formula & symmetry & method & reflectance at 450 nm [%] & reflectance at 550 nm [%] & reflectance at 633 nm [%] & reflectance at 650 nm [%] \\
\hline
tetragonal BiNbPd & I4/mmm & r²SCAN & 48 & 49 & 53 & 55 \\
tetragonal CrMnTa$_{4}$ & P4/mmm & r²SCAN & 59 & 58 & 58 & 58 \\
La3YAu2 & Pmc21 & r²SCAN & 56 & 62 & 61 & 62 \\
trigonal Ga$_{2}$LiPt$_{2}$Y & P$\bar{3}$m1 & r²SCAN & 44 & 62 & 58 & 57 \\
tetragonal AlPd$_{12}$Sb$_{3}$ & P4/mmm & r²SCAN & 63 & 65 & 64 & 64 \\
rhombohedral La$_{3}$Pd$_{2}$Pt$_{7}$ & R$\bar{3}$m & r²SCAN & 53 & 58 & 60 & 60 \\
tetragonal ordered WMnFeGa$_{0.5}$Al$_{0.5}$ & P$\bar{4}$m2 & r²SCAN & 50 & 53 & 56 & 56 \\
Sn & I41/amd & r²SCAN & 88 & 85 & 86 & 86 \\
Sr2Ca3Pd2 & C2/m & r²SCAN & 42 & 62 & 67 & 68 \\
Sr3Ni4Ga4 & I-43m & r²SCAN & 46 & 53 & 50 & 49 \\
tetragonal AgPd$_{5}$Zn$_{4}$ & P4/mmm & r²SCAN & 50 & 57 & 64 & 65 \\
tetragonal Ag$_{2}$In$_{4}$Sc & P4/mmm & r²SCAN & 60 & 61 & 62 & 63 \\